* ordered Hf0.8Ti0.2C (R-3m): SevenNet-l3i5 (machine-learned potential) bulk modulus B0 242 GPa
* Si5C3 (P-43m): revPBE bulk modulus B0 154 GPa
* Ga3Al3P2As4 (Cm): GFN1-xTB (tight binding) bulk modulus B0 64 GPa
* ordered Hf0.5Zr0.5GeO4 (I-4m2): LDA bulk modulus B0 226 GPa
* ordered Ta0.75Nb0.25As1.5P0.5 (Cm): MACE-MPA-0 (machine-learned potential) bulk modulus B0 147 GPa
* ordered Sn0.2Ge1.2Si1.6Pb (Pm): PET-MAD-S 1.6 (machine-learned potential) bulk modulus B0 57 GPa
* GaAl5As3P3 (Pmm2): GFN1-xTB (tight binding) bulk modulus B0 68 GPa
* Mg3ZnSe3S (P4/mmm): PBEsol bulk modulus B0 72 GPa
* TiSn3S4Te3Se (Cm): PET-OMAD-S (machine-learned potential) bulk modulus B0 32 GPa
* YSc2In2N5 (I4mm): PBE bulk modulus B0 169 GPa
* CoPtNi (Imm2): SevenNet-l3i5 (machine-learned potential) bulk modulus B0 232 GPa
* Sn3S2Se4 (C2/m): LDA bulk modulus B0 39 GPa
* ordered Hf0.5Ti0.5WO4 (Cmmm): PBEsol bulk modulus B0 263 GPa
* B3 AgBr: LDA bulk modulus B0 45 GPa; vs expt.: AgBr (phase not stated): bulk modulus 40.8 GPa (293 K, cubic, from single-crystal elastic constants)
* ordered Zr0.5Ti0.5GeSi (F222): PET-OMAD-S (machine-learned potential) bulk modulus B0 120 GPa
* In3P2Sb (P3m1): PBEsol bulk modulus B0 56 GPa
* ordered In0.2Ga0.4Al0.4As0.4P0.6 (Cm): MACE-MPA-0 (machine-learned potential) bulk modulus B0 79 GPa
* ordered K2Zn0.5Cd1.5O3 (P1): MACE-MPA-0 (machine-learned potential) bulk modulus B0 49 GPa
* Ga4PAs2Sb (P-42m): PBEsol bulk modulus B0 67 GPa
* ordered Ga0.6Al0.4P0.2As0.8 (R3m): PBE bulk modulus B0 66 GPa
* HfSiC2 (P3m1): PET-MAD-S 1.6+D3(BJ) (machine-learned potential) bulk modulus B0 174 GPa
* CoNi2Cu3 (P3m1): SevenNet-0 (machine-learned potential) bulk modulus B0 171 GPa
* Ti4AlSi4Ge3 (C2): PET-OMat-S (machine-learned potential) bulk modulus B0 120 GPa
* TaNb3 (Fm-3m): r2SCAN bulk modulus B0 185 GPa
* Al6As5P (P31m): PBE bulk modulus B0 70 GPa
* ordered Ga0.8Al0.2P0.8As0.2 (Imm2): PBEsol bulk modulus B0 82 GPa
* ordered Mg0.5Zn0.5O (P-4m2): WC bulk modulus B0 132 GPa
* Be4TiV (F-43m): PBEsol bulk modulus B0 141 GPa
* Ga2AlInS6 (R3): PET-MAD-S 1.6 (machine-learned potential) bulk modulus B0 93 GPa
* ordered Mg0.25Zn0.75I2 (P-3m1): rev-vdW-DF2 bulk modulus B0 20 GPa
* TiVMo6N8 (P-3m1): MACE-MPA-0 (machine-learned potential) bulk modulus B0 379 GPa
* Cd2Zn4S3TeSe2 (Cm): Stillinger-Weber (force field) bulk modulus B0 73 GPa